We ran rev-vdW-DF2 on r2SCAN+rVV10 geometries on one NH3 molecule in FSG (SiOF) with 7 at.% F (modeled as Si₃₆F₈O₆₈) (single-cell bottleneck in a ring containing 8 silicon and 8 oxygen atoms, center-to-nearest-atom distance 2.28 Å in the pristine glass, closest approach 2.07 Å between H and O) (remark: not checked against measurements; the glass is a bond-switching model) and found that its barrier to permeation (highest point of the easiest path through the glass, relative to the free gas) is 0.20 eV and its barrier to diffusion (highest point of the easiest path through the glass, relative to the lowest site) is 0.83 eV. When H diffusion along the Σ9 (114)[1-10] symmetric tilt grain boundary in bcc Mo is calculated with PBEsol (remark: the same calculation in r2SCAN missed its lab check), the activation energy including any defect formation (along [1-10]) is 0.31 eV, the activation energy including any defect formation (along [22-1]) is 1.05 eV, the activation energy in the easiest direction minus the bulk's is 0.15 eV and the activation energy in the easiest direction minus the bulk's, plus the segregation energy is -0.82 eV. When P42/nmc HfO₂ containing 6.25 cation% La, compensating O vacancies on 1.56% and further uncompensated O vacancies on 3.12% of the O sites (0 GPa, Hf₃₀La₂O₆₁ quasirandom supercell, single configuration) is calculated with LDA (remark: not checked against measurements; the tetragonal cell is distorted, and is tetragonal only on average), the calculated band gap (counting any defect levels) is 0.93 eV. When a free-standing (101) slab of tetragonal (P42/nmc) HfO₂ with 6 cation layers (indexed on a 3.6 × 3.6 × 5.2 Å cell, 1×2 cell, bare, doped with 1 Si for Hf per 89 Å² cell, dopants in the outermost cation layer) is calculated with r2SCAN on r2SCAN+rVV10 geometries (remark: not checked against measurements; the doped film is only metastable), the solution energy (taking up α-cristobalite and giving off monoclinic HfO2) is 0.387 eV per Si and the change on doping in the vacuum-level step (face near the dopants minus far face) is 0.62 eV. We ran r2SCAN ΔSCF on r2SCAN+rVV10 geometries on a C atom (bonded to O and 3 C) of intact adsorbed tBuOH on Ru(0001) with one hcp-bound O atom per four top-layer Ru atoms (2×2 periodicity) (coverage 0.99 × 10¹⁴ cm⁻²) (remark: not checked against measurements; the hole is probably overscreened in this small cell) and found that its core-level C 1s binding-energy shift (relative to C bonded to O and 3 C in gaseous tBuOH, after adding the adsorbate-free surface's work function) is -0.37 eV and its final-state (screening) part of the C 1s shift (relative to C bonded to O and 3 C in gaseous tBuOH, after adding the adsorbate-free surface's work function) is -1.86 eV. When V_O–2H complex near the interface of a-HfO₂ on a-InGaZn₄O₇ (distance from interface 1 into the amorphous HfO₂: 0.2 Å) is calculated with r²SCAN (remark: one site in one model; shallow levels aren't counted; the passivant doesn't stay bonded at the defect; the defect moves or rebonds away from this site), the stable charge across the gap of amorphous InGaZn4O7 is 4 e. When a Zn atom (neighbours O at 1.88 and 2.19 Å; H at 1.68 Å; nearest metal Ga at 2.54 Å; 1.68 Å from the defect) at an O vacancy holding one H (charge 0; as H on metal; the missing O was bonded to 1 In and 2 Zn; nearest metals Zn at 1.9 Å, In at 2.4 Å, Zn at 2.9 Å, Ga at 3.1 Å and Ga at 3.4 Å) in a-InGaZnO₄ at a low density of 5.24 g/cm³ is calculated with r²SCAN (remark: a learned potential made the glass; the structure isn't a minimum in HSE06; this form is never the stable one in HSE06), the net s spin on the atom (in its PAW sphere) is 0.073 electrons, the net p spin on the atom (in its PAW sphere) is 0.080 electrons and the net d spin on the atom (in its PAW sphere) is 0.006 electrons. We ran r2SCAN-D4//PBE0-D3(BJ) on the gas-phase reaction [Ga(CF3)3]2 → 2 Ga(CF3)3 (remark: the dimer is a loose pair) and found that its dissociation enthalpy at 298 K is 92.0 kJ/mol. When an F atom (bonded to Al of the surface; one of 2 alike) of reacted SiF2 (split into Si (on O) and 2 × F (on Al)) on clean α-Al₂O₃(0001) surface (coverage 0.73 × 10¹⁴ cm⁻²) is calculated with PBEsol ΔSCF on r2SCAN+rVV10 geometries (remark: not checked against measurements; other products may be lower), the core-level F 1s binding-energy shift (relative to F bonded to Si in gaseous SiF2) is -4.22 eV. We ran PBEsol on rescaled r2SCAN geometries on a free-standing 0.75 nm diameter [110] nanowire of TiN [Fm3̄m] (wire stoichiometry Ti₇N₇, 14 atoms in the 1D unit cell) and found that its density of states at the Fermi level is 0.475 states/(eV atom). We ran r2SCAN + T-matrix and Boltzmann transport on Li on Mg's site in MgO [Fm-3m] (charge -1, no free-carrier scattering, 1e20 defects/cm³) (remark: this method missed its lab check on dopants that give free carriers; the defect's scattering is probably a little low) and found that its lattice thermal conductivity at 200 K is 78.4 W/(m K), its lattice thermal conductivity at 400 K is 35.9 W/(m K) and its lattice thermal conductivity at 600 K is 22.8 W/(m K). When A15 Zr3Au [Pm-3n] (r2SCAN structure) is calculated with r²SCAN, the ballistic conductance per area (across the (001) plane) is 0.513 ×10¹⁵ S/m², the ballistic conductance per area (across the (110) plane) is 0.548 ×10¹⁵ S/m² and the ballistic conductance per area (across the (111) plane) is 0.563 ×10¹⁵ S/m².